Computed values

Hf2RhZn [Fm-3m] by DFT (PBEsol) → N(E) within ~0.2 eV of EF 0.853 states/eV per atom, avg. Fermi velocity vF 3.848 10⁵ m/s, Voigt–Reuss–Hill shear modulus 30.74 GPa, aggregate Young's modulus Y (VRH) 86.56 GPa, elastic tensor component C11 190.7 GPa, elastic tensor component C12 139.3 GPa
KGeO6I [P312], -1.2% uniaxial strain parallel to [1-100] by MACE-MPA-0 (machine-learned potential) → atomic volume 15.6 Å3/atom
In2GaAs2Sb [P3m1], +1.6% uniaxial strain parallel to [0001] by TM → atomic volume 28.4 Å3/atom
VSb2 [I4/mcm], (110) biaxial strain, ε = -1% by HISS (remark: without LO-TO splitting) → ω_max(Γ) 280 cm⁻¹
Y2Si3 [Fdd2] by DFT (PBEsol) (remark: without LO-TO splitting) → ω_max(Γ) 339 cm⁻¹
LuBiV2O8 [I-4] by r2SCAN meta-GGA → Voigt–Reuss–Hill shear modulus 59.21 GPa, aggregate Young's modulus Y (VRH) 157.3 GPa, elastic tensor component C11 247.8 GPa, elastic tensor component C12 127.6 GPa, elastic tensor component C13 105.5 GPa
TaAu3Al2 [P4/mmm] by r2SCAN meta-GGA → ΔEf -0.22 eV per atom
Cd4S3Te [Cm] by N12 → lowest optical-branch frequency at the BZ center (negative for an imaginary mode) 33.67 cm⁻¹
Ba2SnGe [Amm2], (001) biaxial strain, ε = +0.75% by DFT (PBEsol) → atomic volume 35.2 Å3/atom
Cd3ZnS2Te2 [R3m] by r2SCAN meta-GGA → lowest optical-branch frequency at the BZ center (negative for an imaginary mode) 24.24 cm⁻¹
RhIn2 [Cmc2_1], -3% uniaxial strain parallel to [001] by r2SCAN meta-GGA (remark: without LO-TO splitting) → ω_max(Γ) 228 cm⁻¹
NiZnGa [Amm2] by DFT (PBEsol) → N(E) within ~0.2 eV of EF 0.402 states/eV per atom, Voigt–Reuss–Hill shear modulus 57.62 GPa, aggregate Young's modulus Y (VRH) 148.7 GPa, VRH Poisson's ratio 0.291, longitudinal sound speed in the polycrystalline material 5.155 km s⁻¹, polycrystalline transverse sound velocity 2.800 km s⁻¹